Within r2SCAN+rVV10, the clean SrO-terminated tetragonal SrTiO3(001) surface after substitution of 5.0 O nm⁻² by 2 Cl each (surface area of 1.21 nm² per cell) (remark: a rebuilt layer, which a real surface needn't reach; from a provisional projection) is found to have a mean ICOHP of the intact back bonds to O before the modification (lifted surface Sr bonded to 5 Cl of the added atoms) of -0.74 eV and a mean ICOHP of the intact back bonds to O after the modification (lifted surface Sr bonded to 5 Cl of the added atoms) of -0.96 eV.
Within r2SCAN, v_Cd in zinc-blende CdTe [#216] (defect charge of -2) (remark: such values missed their lab check, which had only other elements) is found to have an initial-state Te 3d binding-energy shift from the perfect crystal (mean over 4 atoms 2.6 Å from the defect's centre) of -0.97 eV and an initial-state Cd 3d binding-energy shift from the perfect crystal (mean over 12 atoms 4.5 Å from the defect's centre) of -0.61 eV.
Within TASK, an O vacancy near the interface of orthorhombic HfO2(100) on amorphous SiO2 (1.8 Å inside o-HfO2 from interface #2, site with 3 Hf neighbours) (remark: one site in one model; a metastable level in HSE06; not converged with the cell's size; the same calculation in HSE06 missed its lab check) is found to have a transition level above valence band of orthorhombic HfO2 (0/-1) of 4.83 eV and a transition level above valence band of orthorhombic HfO2 (-1/-2) of 4.47 eV.
A Ti atom (in C3H9O3Ti; bonded to 3 O, and to 2 O of the surface) of the adsorbed product of the step O-H* + Ti(OMe)4 → O-Ti(OMe)3* + MeOH on hydroxylated anatase TiO2(001), with 4.7 terminal OH per nm² (coverage 0.78 per nm²) was studied in r2SCAN+rVV10 (remark: the real surface's full reconstruction is left out; the product may have lower forms), where its shortest bond length Ti-O equals 1.79 Å, its longest bond length Ti-O equals 1.95 Å, its shortest bond length Ti-O (to the surface) equals 1.88 Å, its longest bond length Ti-O (to the surface) equals 2.00 Å and its height above the adsorbate-free surface's top heavy atom equals 0.8 Å.
chlorine interstitial (Cl_i) in amorphous In-Ga oxide with In:Ga = 3:1 (site where it relaxes to chloride at q = -1, with Cl–In bonds of 2.56 and 2.60 Å, Fermi level at the CBM, referenced to ½Cl2) was studied in HSE06 (relaxed in HSE06) (remark: a learned potential made the glass; not checked against measurements; one site in one model), where its formation energy (charge -1) equals -0.01 eV.
The ligand transfer F* + NbCl5 → Cl* + NbFCl4, which hands Cl to a top Zr atom (originally bonded to 5 F and 3 O) on fluorinated (-111) facet of m-ZrO2 carrying 18.0 F per square nanometre (surface area of 1.33 nm² per cell) was studied in HSE06-D3(BJ)//r2SCAN+rVV10 (remark: r2SCAN+rVV10 missed its lab check on barriers; a higher saddle may lie on the way; the starting site has a lower form; the surface is metastable, as it has a lower form), where its activation barrier (from the adsorbed state) equals 0.49 eV, its transition-state energy (relative to the separated reactants) equals -0.45 eV and its reverse barrier (from the adsorbed products) equals 0.04 eV.
Within harmonic transition-state theory on rev-vdW-DF2, the elementary step Si3H8* → SiH3SiH2SiH2* + H* on NiSi(111) (Ni/Si termination, CO precoverage 8.6 nm⁻²) (in-plane cell area 1.16 nm²) (remark: this method missed its lab check on clean surfaces' barriers; the surface itself rearranges; the layer rearranges into a higher form than its reference, and a lower one may exist; the saddle is mainly another motion than the bond's breaking) is found to have a log10 of the forward rate constant in s⁻¹ (200 °C) of 1.0, a log10 of the forward rate constant in s⁻¹ (300 °C) of 3.0, a log10 of the forward rate constant in s⁻¹ (400 °C) of 4.3, a log10 of the backward rate constant in s⁻¹ (300 °C, per site at unit coverages) of -0.2 and a log10 of the reaction probability per collision from the gas (300 °C, if the layer doesn't block it) of -10.2.
The etch step (*O)3Si(CH3) + HF(g) → (*O)2SiF(CH3) + *OH (HF breaking the Si-O back bond) on α-cristobalite SiO2(101) surface with 4.9 Si-CH3 groups per nm² (simulation cell of 1.63 nm²) was studied in HSE06-D3(BJ)//r2SCAN+rVV10 with a CCSD(T) cluster correction (remark: r2SCAN+rVV10 missed its lab check on barriers; a higher saddle may lie on the way; the saddle covers only a later part of the step; the saddle covers only part of the step), where its reverse barrier equals 0.36 eV.